We ran DFT-r2SCAN on an O atom (bonded to 2 In and 2 Zn; 2.83 Å from the defect) at an O vacancy holding one H (charge -1; as H on metal; the missing O was bonded to 1 In, 1 Ga and 2 Zn; nearest metals Zn at 1.9 Å, Zn at 1.9 Å, In at 2.5 Å, Ga at 2.9 Å and In at 3.4 Å) in amorphous phase of In-Ga-Zn-O with 1:1:2 cation stoichiometry (remark: such values missed their lab check; a learned potential made the glass; it may ionize in a larger cell; metals trap two of the electrons, and in HSE06 such forms are almost never as stable as charge +1; includes a lasting rearrangement of the glass) and found that its ¹⁷O quadrupole coupling C_Q (eQV_zz/h) is -1.65 MHz and its electric-field-gradient (EFG) asymmetry η is 0.54.